Calculated properties

Compound  Method  Work of separation [J/m²]  Shortest distance across [Å]  Interface dipole [eV]
cubic rubidium fluoride (100) on rhombohedral RbYS2 (10-11)  r2SCAN+rVV10  0.246  2.61  0.198